Simulation summary

[a calculation of effective masses (r2SCAN on HSE06's structure, without spin-orbit coupling)] LiNbO3-type ZnSnO3: mean hole mass = 3.38 mₑ, density-of-states mass of the electrons = 0.23 mₑ, electron mass in the lightest direction = 0.23 mₑ, electron mass in the heaviest direction = 0.23 mₑ, electrons' distance to the next band at their edge = 4.55 eV, density-of-states mass of the holes = 7.35 mₑ
[r2SCAN+rVV10, averaged at 300 K] Pb2CdO2Cl2 in C2/m: mean hole mass = 1.59 mₑ
[r2SCAN, averaged at 300 K] ZnIn2Se4 in Amm2: mean hole mass = 0.67 mₑ
[r2SCAN, averaged at 300 K] Sr2BiNbO6 in P21/c: mean hole mass = 0.57 mₑ
[r2SCAN+rVV10, averaged at 300 K] Hg3(BO3)2 in R-3c: mean hole mass = 3.34 mₑ
[a calculation of effective masses (r2SCAN on HSE06+D3's structure, without spin-orbit coupling)] YCuOSe in P4/nmm: mean hole mass = 0.83 mₑ, density-of-states mass of the electrons = 0.32 mₑ, electron mass in the lightest direction = 0.28 mₑ, electron mass in the heaviest direction = 0.46 mₑ, electrons' distance to the next band at their edge = 0.52 eV, density-of-states mass of the holes = 2.25 mₑ
[r2SCAN, averaged at 300 K] CaAuAsO4 in Cmcm: mean hole mass = 1.25 mₑ
[r2SCAN, averaged at 300 K] half-Heusler HfRhSb: mean hole mass = 0.50 mₑ
[r2SCAN+rVV10, averaged at 300 K] YSc2Se3Cl3 in Pmmn: mean hole mass = 0.64 mₑ
[r2SCAN, averaged at 300 K] half-Heusler HfCoSb: mean hole mass = 1.21 mₑ
[a calculation of effective masses (r2SCAN on HSE06's structure, without spin-orbit coupling)] chalcopyrite CdSiAs2: mean hole mass = 0.30 mₑ, density-of-states mass of the electrons = 0.08 mₑ, electron mass in the lightest direction = 0.08 mₑ, electron mass in the heaviest direction = 0.09 mₑ, electrons' distance to the next band at their edge = 0.38 eV, density-of-states mass of the holes = 0.32 mₑ
[r2SCAN, averaged at 300 K] Ca3N2 in C2/m: mean hole mass = 1.88 mₑ